First-principles data

Task: estimate the r2SCAN result for TaSr2TlO6 [P2_1/c].
Answer: field gradient Vzz (Tl) -3.16 ×10²¹ V/m², field gradient's asymmetry (Tl) 0.99, field gradient Vzz (Sr) -4.76 ×10²¹ V/m², field gradient's asymmetry (Sr) 0.23, quadrupole coupling size (Sr) 35.1 MHz and highest NQR line (Sr) 5.82 MHz

Q: What does r2SCAN give for Sn4Pt3U3 [I-43d]?
A: The site moments (Pt) is 0.00 μB.